DFT results

bromoform (CHBr3) (P63) (pressurized to 4 GPa) was studied in HSE06+D3 (remark: doubtful), where its hole mass (harmonic mean over directions) equals 0.914 m_e.
HfRhPb (Pnma) was studied in DFT-r2SCAN, where its bulk modulus equals 107 GPa.
Bi2Sc4La2S (Cm) was studied in DFT-r2SCAN, where its density equals 6.156 g/cm³, its mean distance to the nearest neighbour equals 2.857 Å, its lattice constant a equals 12.43 Å, its lattice constant b equals 4.110 Å, its lattice constant c equals 9.595 Å and its β of the conventional cell equals 92.36 °.
Ca2SrN2 (P-3m1) was studied in HSEsol, where its volume equals 18.0 Å³/atom.